Computed values

With r2SCAN, we obtain for Bi incorporated on the B sublattice in c-boron phosphide a r<sub>min</sub>(Bi–P), charge state q = +2 of 2.37 Å, a Bi displacement from the ideal lattice site, charge state +2 of 0.09 Å, a r<sub>min</sub>(Bi–P), charge state q = +1 of 2.41 Å, a Bi displacement from the ideal lattice site, charge state +1 of 0.13 Å, a r<sub>min</sub>(Bi–P), charge state q = 0 of 2.42 Å and a Bi displacement from the ideal lattice site, charge state 0 of 0.36 Å.